{"formula": "low-cristobalite SiO2(101) (single-silanol coverage: 4.9 nm⁻²)", "case": "band of the Hf-O stretch of OH bonded to Hf (one mode per cell) at the reacting site after the step O-Hf(C5H5)(NMe2)(OH)* + H2O → O-Hf(C5H5)(OH)2* + HNMe2 (earlier: HfCp(NMe2)3 binds at O-H and loses NMe2 as HNMe2, then H2O replaces the grafted group's NMe2 with OH, releasing HNMe2), cell covering 1.6 square nanometres", "xc": "rev-vdW-DF2", "remark": "not checked against measurements; the product may have lower forms; less sure, as it couples to atoms that were held", "infrared intensity per cell for polarization perpendicular to the surface [km/mol]": 0.1}
{"formula": "aqueous conversion of [Zr(C5H8NO2)(OH)3(H2O)] (distorted octahedral, singlet, ligand bound by 1 amine N and 1 carboxyl O) to [Zr(C5H9NO2)(OH)4(H2O)] (octahedral, singlet, ligand bound by 1 carboxyl O, protonated at amine N)", "case": "balanced by liquid water; ligand, in any protonation state: L-prolinate", "xc": "LC-ωPBE-D3(BJ)/SMD//B3LYP-D4 with no outer waters", "remark": "not checked against measurements", "change in standard Gibbs free energy at 25 °C [kJ mol⁻¹]": 21.9}
{"formula": "ZnSe", "sg": "F-43m", "xc": "RPBE", "cell parameter a [angstrom]": 5.811, "expt.": "a = 5.669 Å (cubic)"}
{"formula": "polar orthorhombic (Pca21) HfO2 with Ce on 12.5% of the cation sites", "case": "(001) film biaxially strained by 0%, one Hf28Ce4O64 SQS, P reversal in 32 f.u., lowest path found, path unconstrained", "xc": "r²SCAN+rVV10", "V‡ per cation site [Å³]": 34.14, "calculated Eg (at the transition state) [eV]": 2.35}
{"formula": "amorphous indium gallium zinc oxide with an atomic ratio of In:Ga:Zn = 3:2:1", "case": "O atom (of a hydroxyl; neighbours Ga at 1.82 Å (which has 4 O), In at 2.20 Å (4 O); H at 0.979 Å; 0.98 Å from the defect) at interstitial H (charge -1; as a hydroxyl; nearest metals Ga at 2.4 Å, In at 2.8 Å, In at 3.0 Å, In at 3.2 Å and Ga at 3.2 Å)", "xc": "r²SCAN ΔSCF", "remark": "a learned potential made the glass; it may ionize in a larger cell; metals trap two of the electrons, and in HSE06 such forms are almost never as stable as charge +1; includes a lasting rearrangement of the glass; without the cell's charged background, about 0.2 eV higher per unit of positive charge", "O 1s core-level binding energy shift relative to the O average in the defect-free film [eV]": 0.95}
{"formula": "a-In-Zn-O (cation ratio In:Zn = 1:2)", "case": "In atom (bonded to 6 O; 3.08 Å from the defect) at interstitial H (charge -1; as H on metal; nearest metals Zn at 1.6 Å, In at 2.2 Å, Zn at 2.4 Å, In at 3.1 Å and Zn at 3.1 Å)", "xc": "r²SCAN", "remark": "such values missed their lab check, which had only other elements; a learned potential made the glass; usually not the lowest form at this charge", "¹¹⁵In quadrupolar coupling constant C_Q [MHz]": 193, "EFG asymmetry parameter η": 0.10}
{"formula": "Si3H8* + Cl* → SiH3SiH2SiH2* + HCl* on the Si-terminated HfSi(210) surface (b < c < a)", "xc": "rev-vdW-DF2", "remark": "this method missed its lab check; an adsorbate has partly split; a reactant or product has no intact minimum", "activation energy Ea (reference: reactants adsorbed separately) [eV]": 2.01}
{"formula": "2×1-reconstructed clean Si(001) surface at +3.0% biaxial in-plane strain", "case": "reaction Ge (adatom) + Si (top layer) → Ge (top layer) + Si (adatom) (an adatom's exchange into the top layer), cell cross-section 2.51 nm² parallel to the surface", "xc": "RPBE//r²SCAN+rVV10", "remark": "not checked against measurements; a bare dimer is flat rather than buckled in some state; on this stretched face a flat dimer may be lower", "reaction barrier, largest energy increase from a minimum to a saddle [eV]": 1.52}
{"formula": "uncovered (110) face of tungsten", "case": "surface W atom (bonded to H and 10 W, and to Si of the adsorbate; level with the adsorbate-free surface's top heavy atom; one of 2 alike) beside reacted SiH3Cl (split into SiH3 (on W) and Cl (on W)), areal coverage of 0.88 per square nanometer", "xc": "r²SCAN ΔSCF on r²SCAN+rVV10 geometries", "remark": "its lab check passed, but had no case like this; other products may be lower", "binding energy of the W 4f7/2 photoemission line (zero at the Fermi level, calibrated using one measured line) [eV]": 31.05, "W 4f7/2 binding energy shift relative to the substrate peak [eV]": -0.34, "W 4f7/2 initial-state shift vs. the substrate line [eV]": -0.26, "final-state term of ΔEB(W 4f7/2) relative to the substrate peak [eV]": -0.08}
{"formula": "a-In-Zn-O (cation ratio In:Zn = 2:1)", "case": "H atom (of a hydroxyl; nearest O at 0.990 and 1.79 Å; its O has Zn at 1.98 Å (which has 4 O), Zn at 2.22 Å (5 O), In at 2.28 Å (6 O)) at interstitial H (charge -1; as a hydroxyl; nearest metals Zn at 2.1 Å, Zn at 2.4 Å, In at 2.7 Å, In at 2.8 Å and In at 2.9 Å)", "xc": "r²SCAN", "remark": "such values missed their lab check, which had only other elements; a learned potential made the glass; it may ionize in a larger cell; metals trap two of the electrons, and in HSE06 such forms are almost never as stable as charge +1", "²H QCC (C_Q) [MHz]": 0.226, "EFG asymmetry parameter η": 0.07}
{"formula": "Ge", "sg": "Fd-3m", "case": "Al on Ge's site at the Lomer edge dislocation, Burgers vector 1/2⟨110⟩, line along ⟨110⟩, glide plane (001), core structure: 5/7 ring, one defect per 16.1 Å of line", "xc": "r²SCAN", "remark": "the crystal between the cell's cores is strongly sheared", "dNN(Al) at the dislocation core, q = -1 [angstrom]": 2.52, "Loewdin partial charge of the aluminum atom at the dislocation core, for overall defect charge -1 [e]": 0.16, "distance r from the core center, most stable site, charge state -1 [angstrom]": 2.9, "excess Voronoi volume, in the undecorated dislocation core, of the lowest-energy site for defect charge -1 [%]": 22.3}
{"formula": "Ru at the Σ9 (221)[1-10] symmetric tilt grain boundary in fcc Rh", "case": "substituting for Rh, 2.31 solute atoms per nm²", "xc": "PBEsol + Landauer transport", "remark": "the same calculation in r2SCAN missed its lab check on pure metals' clean boundaries; may not be converged", "excess specific resistance relative to the clean boundary [fΩ m²]": 0.035, "ASR (area-specific resistance) [fΩ m²]": 0.442, "1 − T̄ (T̄ = mean electron transmission probability) [%]": 49.8, "specific Landauer conductance (per unit area) [×10¹⁵ S/m²]": 1.126}
{"formula": "clean GaAs(110) slab", "case": "band of the symmetric C-H stretch of CH3 bonded to Si (3 modes per cell) at the reacting site after the step SiMe3(NMe2) → SiMe3* + NMe2*, cell covering 1.4 square nanometres", "xc": "rev-vdW-DF2", "remark": "the product may have lower forms", "average length of the bonds undergoing the stretching vibration [angstrom]": 1.103}
{"formula": "TiC", "sg": "Fm-3m", "case": "vacancy-assisted Li migration, on the Ti sublattice, in a pair with one Ti vacancy", "xc": "RPBE on r²SCAN geometries", "remark": "the same calculation in r2SCAN missed its lab check; a lower path may be missing", "Ea for diffusion at constant cv [eV]": 3.34}
{"formula": "Zn2SnO4 (P4122) doped with 1.5×10^21 cm^-3 Sb on Zn sites (6.25% substitution)", "case": "periodic neutral doping, 4 O neighbour shell, cell fixed at the r2SCAN lattice of the undoped host, site symmetry 2", "xc": "r²SCAN", "remark": "the same calculation in HSE06 missed its lab check", "spin-orbit-induced relative change in m*_opt of the undoped host at equivalent rigid-band electron doping [%]": 0.0}
{"formula": "amorphous Al2O3 with 7.2 OH per nm²", "case": "N atom (in C16H41N4Ta; bonded to C and Ta) of reacted Ta(NtBu)(NEt2)3 (turned into C16H41N4Ta (with H2 from the slab, on O)), coverage 0.45 per nm²", "xc": "r²SCAN+rVV10", "remark": "one small patch, and a learned potential made the glass; the surface is metastable, as it has a lower form; other products may be lower", "bond distance R(N–C) [angstrom]": 1.44, "bond distance R(N–Ta) [angstrom]": 1.80, "z coordinate relative to the highest non-hydrogen atom of the slab without adsorbate [angstrom]": 3.1}